Compound, Case, Functional, Remark, Formation energy (charge +2) [eV]
peroxide-type STH defect (q = +2) in a-InGaZnO4 (270 K/ps quench), "mean value for sites at the upper valence band edge, Fermi level at Ec, measured from the defect-free film", r²SCAN, "a learned potential made the glass; not checked against measurements, and a related check on crystals missed", 3.15